Simulation summary

compound; space group; system; theory; remark; equilibrium activation energy Q for diffusion via Ru vacancies in the Ru-rich limit, measured from its lowest-energy site [eV]; Si-rich equilibrium activation enthalpy of diffusion via V_Ru, with its most stable site as the zero of energy [eV]
cubic ruthenium monosilicide (RuSi); Pm-3m; Al solute, chemical potentials bounded by the elemental phases or spontaneous vacancy formation, competing compounds not considered; RPBE on r²SCAN geometries; "the same calculation in r2SCAN missed its lab check; may not be converged with the cell's size; this route is in doubt"; 7.59; 6.18